When Sn at the Σ7 (21-30)[0001] symmetric tilt grain boundary in hcp Ru (substituting for Ru 2.7 Å from the boundary plane, one solute atom per 0.61 nm²) is calculated with r2SCAN (remark: this method missed its lab check), the E_seg relative to a substitutional site in bulk Ru (negative if bound) is -0.86 eV.